{"compound": "inverse spinel SnZn₂O₄", "space_group": "No. 74", "system": "(101) surface", "method": "r²SCAN", "surface energy [J/m2]": 1.2}
{"compound": "CdMn₁₆Cr₇O₃₂ (cadmium manganese chromium oxide)", "space_group": "No. 1", "method": "HSE", "computed band gap [eV]": 2.3}
{"compound": "AgSc₅S₈ (silver scandium sulfide)", "space_group": "No. 216", "method": "r²SCAN", "net moment [μB/atom]": 0.0}
{"compound": "CdZnSe₂ (cadmium zinc selenide)", "space_group": "No. 115", "method": "r2SCAN+rVV10", "volume [Å³/atom]": 25}